DFT results

wurtzite-structure AlN containing 16.7 at.% calcium and 16.7 at.% zirconium relative to total cations, (0001) growth plane, +3% biaxial strain, disorder represented by a single quasi-random Al32Ca8Zr8N48 supercell / r2SCAN+rVV10 (remark: not checked against measurements) / basal-plane static dielectric constant at fixed strain: 10.82 / static dielectric constant along c at fixed strain: 14.30
wurtzite ZnO doped with 75% Mg on the cation sites, relaxed lattice parameters and positions (zero stress), one Mg36Zn12O48 SQS, no configurational averaging / r2SCAN (remark: not checked against measurements) / basal-plane static dielectric constant at fixed strain: 5.98 / static dielectric constant along c at fixed strain: 7.23
wurtzite-structure AlN containing 8.33 at.% calcium and 8.33 at.% hafnium relative to total cations, relaxed lattice parameters and positions (zero stress), one Al40Ca4Hf4N48 SQS, no configurational averaging / PBEsol / basal-plane static dielectric constant at fixed strain: 9.27 / static dielectric constant along c at fixed strain: 11.74
wurtzite-structure AlN containing 4.17 at.% beryllium and 4.17 at.% silicon relative to total cations, relaxed lattice parameters and positions (zero stress), one Al44Be2Si2N48 SQS, no configurational averaging / LDA / basal-plane static dielectric constant at fixed strain: 8.23 / static dielectric constant along c at fixed strain: 9.72